Task: estimate the vdW-DF3-opt2 result for double half-Heusler Ti2Ni2InSb.
Answer: hole mass (harmonic mean over directions) 0.960 m_e